Computed values

We ran RPBE on r2SCAN geometries on dissolved Ge in TiC (Fm-3m) (rich limits set by the pure elements or spontaneous vacancies, ignoring other compounds) (remark: not checked against measurements) and found that its Q_int (equilibrium, Ti-rich, from the most stable site) is 6.61 eV and its Q_int (equilibrium, C-rich, from the most stable site) is 6.11 eV.
When γ-InSe:P (R3m) with 2% of Se replaced by P (3.4 × 10^20 cm^-3) (bulk vdW solid, neutral dopant array, 3-fold In-coordinated site in the lower half of the layer (z), undoped-host lattice parameters from r2SCAN+rVV10, site point group 3m, SOC off) is calculated with LAK on r2SCAN+rVV10 geometries (remark: not checked against measurements; another form is close in energy, and other methods may prefer it), the Fermi-surface band velocity as a fraction of the undoped band's, corrected for folding by the dopant superlattice is 0.97, the fraction of spectral weight remaining in the unfolded band at the Fermi surface (FS) is 71 %, the projection of the band onto P atoms at the Fermi surface is 12 % and the percentage contribution of the replaced atom to the undoped band at the Fermi level is 1.4 %.
When the reaction O-SiMe3* + Ta(NMe2)5 → O-Ta(NMe2)4* + SiMe3(NMe2) (inhibitor's displacement; following O-H* + SiMe3(NMe2) → O-SiMe3* + HNMe2; the grafted Si is bonded to one O of the surface) on hydroxylated α-cristobalite SiO2(101) with 4.9 single silanols per nm² (cell cross-section 1.63 nm² parallel to the surface) is calculated with r2SCAN+rVV10, the d(Ta-O) of the new bond, product is 2.02 Å.
We ran dielectric-dependent range-separated hybrid r2SCAN on the Al adatom defect in free-standing monolayer SnO and found that its favored charge state with the Fermi energy at the gap centre is 0.00 e, its maximum stable charge state is 1 e and its most negative stable charge state is -1 e.
When one triplet O2 molecule in a-Al2O3 (at the limiting aperture of a single model cell, centered 1.2 Å from the closest atom of the undeformed glass, with a nearest contact of 2.02 Å from diffusant O to network Al) is calculated with transition-state theory on r2SCAN+rVV10 (remark: not checked against measurements; a learned potential made the glass; bonds of the glass change; the search can miss sites where the gas takes an electron or reacts; for the intact gas, which may also react with the glass; what the saddle joins is unconfirmed; the barrier is only a lower bound for its path; the gas is partly an ion, which semilocal DFT favours; some of the gas's spin passes to the glass; a lower path may be missing; uncertain by an order of magnitude or more; a real film may be far more permeable), the log10 of that cell's dilute-gas permeability in mol/(m s Pa) at 25 °C is -90.8, the log10 of that cell's dilute-gas permeability in mol/(m s Pa) at 200 °C is -63.1 and the log10 of that cell's dilute-gas permeability in mol/(m s Pa) at 400 °C is -49.0.
We ran DFT (r2SCAN) on GaAlAs2:Si (P-4m2, [Si] = 3.4×10²⁰ cm⁻³, 3.12% of Al sites) (periodically doped ordered alloy, neutral impurities, r2SCAN cell parameters from before doping, excluding SOC) (remark: not checked against measurements) and found that its Ec(Γ) − E_CBM in the undoped host is 0.074 eV, its change from undoped to doped in the band-edge-referenced energy of the conduction valley at k = 0 is -0.032 eV, its Ec(0.94 of Γ→M) − E_CBM in the undoped host is 0.304 eV and its change upon doping in the energy offset from the CBM of the conduction valley at fractional position 0.94 on the path from Γ to M is 0.004 eV.
When the reaction MoH2Cp2* → MoH2(Cp)* + (Cp)* on Mo(110) precovered with 11.4 NH per nm² (1.75 nm² cell) is calculated with harmonic transition-state theory on r2SCAN+rVV10//rev-vdW-DF2 (remark: the same calculation in rev-vdW-DF2 missed its lab check on clean surfaces' barriers; may be too fast, as any rise to the separated fragments isn't counted), the log10(reaction probability per collision from the gas) at 300 °C, site blocking by the layer ignored is -12.6.
We ran HSE06 on r2SCAN geometries on an extra Zn atom in amorphous Y2O3 (charge 0, mean over cells' lowest sites) (remark: not checked against measurements; a learned potential made the glass; the glass settled further in some cells) and found that its incorporation energy relative to an isolated Zn atom is -0.50 eV.